{"compound": "tetragonal K4IClBr2", "space_group": "I-4, No. 82", "method": "HSE06 hybrid DFT", "formation energy from the elements [eV/atom]": -1.80}
{"compound": "tetragonal AlZr2", "space_group": "I4/mcm, No. 140", "system": "lattice fixed to that of Zr2Si", "method": "LDA (VWN)", "calculated VBM–CBM gap [eV]": 0.00, "observed": "unstrained AlZr2 (phase not stated): band gap 0 eV (metallic, no gap)"}